Crystal  Symmetry  Case  Functional  Remark  Result
trigonal AlGaSSe  P3m1  2D form, 4-layer  rVV10  -  hole eff. mass (directional harmonic avg.) 2.984 m0
Mg4NiO5  C2/m  -  r2SCAN+rVV10  doubtful  hole eff. mass (directional harmonic avg.) 3.529 m0
trigonal N6S2TeZr6  P-31m  -  r2SCAN+SOC  -  hole eff. mass (directional harmonic avg.) 0.479 m0; mixing enthalpy with respect to P-3m1 Zr2N2Te and P-3m1 Zr2N2S 42.37 meV per atom
monoclinic C4Si3Ti  Cm  -  optB88-vdW  -  hole eff. mass (directional harmonic avg.) 1.264 m0
tetragonal Ni2O5Y2  P4_2/m  -  DFT (r2SCAN)  doubtful: two programs disagree under PBEsol  hole eff. mass (directional harmonic avg.) 8.342 m0
monoclinic Se10Sn3Zr2  C2/m  -  r2SCAN+D3(BJ)  -  hole eff. mass (directional harmonic avg.) 0.430 m0
trigonal Hg3Mg6S5SeTe3  P31m  -  r2SCAN+D3(BJ)  -  hole eff. mass (directional harmonic avg.) 0.252 m0
monoclinic Ba2CaS2Se2Sr  P2/m  -  hybrid DFT (HSE06)  -  hole eff. mass (directional harmonic avg.) 0.499 m0; mixing enthalpy with respect to P2/m Ba2SrCaSe4 and P2/m Ba2SrCaS4 8.731 meV per atom
rhombohedral Cd3HgS5Zn  R3m  -  SOGGA  -  hole eff. mass (directional harmonic avg.) 0.234 m0
monoclinic Al4BaCaO8  Pm  -  LMBJ  -  hole eff. mass (directional harmonic avg.) 2.768 m0
orthorhombic PdSSn  Pca2_1  -  SCAN+rVV10  -  hole eff. mass (directional harmonic avg.) 0.429 m0
monoclinic AlGa3SSe4Te  Pm  -  DFT (PBEsol)  -  hole eff. mass (directional harmonic avg.) 0.484 m0; mixing enthalpy with respect to Pmm2 Ga4Se4TeS and Pmm2 Al4Se4TeS 1.056 meV per atom